r2SCAN predicts that Mg on the Hf site (MgHf) in monoclinic hafnium(IV) oxide (net spin 1 μB at charge -1 and 0 μB at charge -2) (remark: one charge is never the lowest (negative U); such energies were too low in their lab check) has a vertical emission energy if radiative (electron capture at charge -1) of 3.22 eV.